Computed values

Co3 O8 V3 in R3̄m, transition: Curie by PBE force theorem, mean field => T_C (MFA, magnetic force theorem) 696 K
Cs2AgAuO2 in Imm2 by r²SCAN => E_compound − E_competing phases -5 meV/atom
Os1 P1 S1 in P2₁/c by GGA-PBE => theoretical direct band gap 1.57 eV
Ba(BF4)2 in C2/m by r²SCAN+rVV10 => mass density 3.83 g/cc, E_compound − E_competing phases -91 meV/atom, atomisation energy per atom 5.53 eV atom⁻¹